We ran rSCAN on tetragonal Ag2HgGeS4 (No. 82) (remark: doubtful: it includes the strain energy of another functional's geometry) and found that its E_f is -0.32 eV/atom.
We ran PET-OMAD-S (machine-learned potential) on a neutral Au vacancy (next to 4 Al and 8 Pd) in Pd4Au3Al (I4/mmm) (32-atom cell, from the pure elements) and found that its defect formation enthalpy ΔH_f is 1.12 eV.
When a (001) slab of orthorhombic BaY3Ru (No. 51) (t_film = 13.3 Å) is calculated with PET-MAD-S 1.6 (machine-learned potential), the surface formation energy is 0.55 J m⁻².
We ran HSE06 on the (100) surface of paramontroseite VO2 (Pnma) (13.9 Å film) and found that its magnetic moment is 0.33 μB per atom.
When MgMnBi2S4Br2 (C2/m) is calculated with PET-OMat-S (machine-learned potential) (remark: not the ground state), the Hill-averaged shear modulus G_H is 18.58 GPa, the modulus of elasticity (Hill average) is 47.11 GPa, the Poisson's ratio (Hill) is 0.268, the longitudinal sound velocity v_l (polycrystalline) is 3.306 km s⁻¹, the transverse wave speed c_T in a polycrystalline solid is 1.861 km s⁻¹ and the Debye temperature from elastic constants is 212.8 K.
When Nb2TaMo2W4 (C2/m) is calculated with r2SCAN, the E_f is -0.08 eV/atom.
When a (110) thin film of Mn2As (around 8 angstroms thick, outermost manganese swapped out for copper) is calculated with PBEsol (remark: doubtful), the E_vac − E_F is 4.45 eV.
When a neutral tin vacancy (site 1 of 2) in orthorhombic Ti12InSn3 (No. 47) (simulation box of 32 atoms) is calculated with PBEsol, the D(E) averaged from about 0.4 eV below to about 0.4 eV above E_F is 1.539 states/eV per atom.
We ran r2SCAN+D3(BJ)-ATM on a (100) slab of monoclinic K2CaBr4 (No. 12) (t_film = 6.1 Å) and found that its surface formation energy is 0.24 J m⁻².
We ran r2SCAN on rhombohedral BaIr2PdGa4 (No. 166) and found that its D(E) averaged from about 0.2 eV below to about 0.2 eV above E_F is 0.343 states/eV per atom.
We ran PBEsol on a (11-20) slab of trigonal ordered Cd0.75Hg0.25Te (No. 156) (t_film = 6.9 Å) and found that its surface formation energy is 0.23 J m⁻².
We ran TM on a neutral Mg vacancy in MgHf2C (P63/mmc) (32-atom cell, from the pure elements) (remark: doubtful: it includes the strain energy of another functional's geometry) and found that its defect formation enthalpy ΔH_f is 2.21 eV.